Computed values

[DFT (PBEsol)] Ag5Cu3 (space group R3m), (11-20) surface, 5.6 Å film (remark: doubtful: the k-mesh, or the interpolation on it, may be too coarse): vacuum work function = 4.3 eV
[r2SCAN meta-GGA] B1 Pd2 (space group Pnnm), (001)-oriented surface, film 4.7 angstroms in thickness: vacuum work function = 4.8 eV